Computed values

polar orthorhombic (Pca21) HfO2 with Bi on 6.25% of the cation sites and compensating vacancies on 1.56% of the O sites, stress-free, one quasi-random Hf30Bi2O63 cell, uniform polarization reversal with the polar and spacer layers swapping roles / r2SCAN+rVV10 / average anion displacement during polarization switching, measured against the cations 0.540 angstrom / path-averaged Z* per anion -1.92 e
a-SiO2 with an OH site density of 4.1 sites/nm², reaction O-H* + HfI4 → O-HfI3* + HI, 1.45 nm² cell, gas at 10 Pa / transition-state theory on r2SCAN+rVV10 (remark: this method missed its lab check on sticking probabilities; one patch of a glass that a learned potential made; the slab has a lower form) / base-10 logarithm of the reverse rate coefficient in s⁻¹ at 250 °C 11.7 / log10 of the reaction probability per impingement at T = 250 °C 0.0
N(ads) on Ru(0001) predosed with F to 7.9 atoms per nm², 1.02 nm² cell / RPBE//rev-vdW-DF2 (remark: the same calculation in rev-vdW-DF2 missed its lab check on clean surfaces) / E_form using NH3 gas and H2 gas as references 0.60 eV / adsorption energy difference from the bare surface (positive if weaker) 0.55 eV
bare TiSi2 (C54) (001), reaction Hf(NMe2)4 → C8H23HfN4* + H* (by C-H scission; Hf(NMe2)4 = tetrakis(dimethylamido)hafnium) at a full inhibitor layer of bis(dimethylamino)dimethylsilane (bound by SiMe2(NMe2)2 → SiC4H12N* + C2H6N*; 1.3 per nm²), 1.57 nm² cell, gas at 10 Pa / transition-state theory on rev-vdW-DF2//r2SCAN+rVV10 (remark: not checked against measurements; the slab has a lower form; with estimated vibrations) / Arrhenius parameter Ea for the rate constant from the adsorbed state at 250 °C 1.53 eV / base-10 logarithm of the unimolecular rate constant from the adsorbed state in s⁻¹ at 250 °C -6.7 / log10 of the reaction probability per impingement at T = 250 °C -21.0